DFT results

methylated amorphous SiO2 with 2.8 × 10¹⁴ Si-CH3/cm² and 1.4 × 10¹⁴ OH/cm² (SiOCH model), Si(NCO)4 adsorbed, 1.45 nm² supercell by transition-state theory on optB88-vdW//r2SCAN+rVV10 (remark: not checked against measurements; one patch of a glass that a learned potential made; the slab may have a lower form) => Arrhenius activation energy of molecular desorption (250 °C) 0.95 eV, log10 of the rate constant of molecular desorption in s⁻¹ (150 °C) 8.2, log10 of the rate constant of molecular desorption in s⁻¹ (250 °C) 10.3, log10 of the rate constant of molecular desorption in s⁻¹ (350 °C) 11.8, log10 of the rate constant of molecular desorption in s⁻¹ (450 °C) 12.8
a-HfO2 (6.7 OH/nm²), inhibitor layer of (3-aminopropyl)triethoxysilane (bound by APTES + H* → SiC7H18NO2* + C2H6O), 1.19 nm² supercell by HSE06-D3(BJ)//r2SCAN+rVV10 (remark: r2SCAN+rVV10 missed its lab check on layers' densities and losses; one patch of a glass that a learned potential made) => reaction energy per added molecule (from 0 to 0.8 per nm²) -2.07 eV
bare (100) face of TiN, reaction NiCp2 → Ni(C5H5)* + C5H5* (NiCp2 = bis(cyclopentadienyl)nickel) at a full inhibitor layer of aniline (bound by aniline → C6H6N* + ½ H2; 4.5 per nm²), surface cell area 1.78 nm², p = 10 Pa by transition-state theory on r2SCAN+rVV10 (remark: not checked against measurements; from a constrained structure, not a true saddle; its electronic state is in doubt; the final products' energy is unknown; with estimated vibrations) => log10 of the net rate per site in s⁻¹, ignoring competing reactions (150 °C) -89.1, log10 of the net rate per site in s⁻¹, ignoring competing reactions (250 °C) -72.0, log10 of the net rate per site in s⁻¹, ignoring competing reactions (350 °C) -60.4
clean (110) surface of tungsten, reaction WF6 → WF5* + F* at a full inhibitor layer of bis(dimethylamino)dimethylsilane (bound by SiMe2(NMe2)2 → SiC4H12N* + C2H6N*; 1.3 per nm²), 1.48 nm² supercell by r2SCAN+rVV10 (remark: not checked against measurements; the inhibitors move aside, over an unknown barrier; the top may be a constrained point on the way into the layer) => transition-state energy (relative to the separated reactants) 0.27 eV, shift of the transition-state energy by the inhibitor (inhibited less uninhibited surface, each at its best site) 2.37 eV
bare Ru(0001), reaction [C4H9S]* + Ta(NtBu)(NMe2)3 → NMe2* + [C4H9S]Ta(NtBu)(NMe2)2 (Ta(NtBu)(NMe2)3 = (tert-butylimido)tris(dimethylamido)tantalum) at a full inhibitor layer of butanethiol (bound by BuSH → C4H9S* + ½ H2; 5.7 per nm²), less one molecule per cell,, 1.57 nm² cell, gas at 10 Pa by transition-state theory on rev-vdW-DF2//r2SCAN+rVV10 (remark: not checked against measurements; from a constrained structure, not a true saddle; with estimated vibrations) => log10 of the rate constant of the reaction from the adsorbed state in s⁻¹ (250 °C) -41.5
clean (111) surface of copper, reaction [C5H4N]* + Ru(chd)(CO)3 → [C5H4N]Ru(chd)(CO)2* + CO (Ru(chd)(CO)3 = tricarbonyl(1,3-cyclohexadiene)ruthenium) at a full inhibitor layer of pyridine (bound by pyridine → C5H4N* + ½ H2; 4.7 per nm²), less one molecule per cell,, 1.48 nm² supercell by rev-vdW-DF2//r2SCAN+rVV10 (remark: not checked against measurements; from a constrained structure, not a true saddle) => transition-state energy (relative to the separated reactants) 2.84 eV, activation barrier (from the adsorbed state) 3.40 eV
clean (110) surface of molybdenum, full inhibitor layer of pinacolborane (bound by HBpin → BC6H12O2* + ½ H2), A = 1.54 nm², θ = 2.6 molecules nm⁻² by rev-vdW-DF2//r2SCAN+rVV10 (remark: r2SCAN+rVV10 missed its lab check on layers' densities and losses) => mean reaction energy per molecule -1.45 eV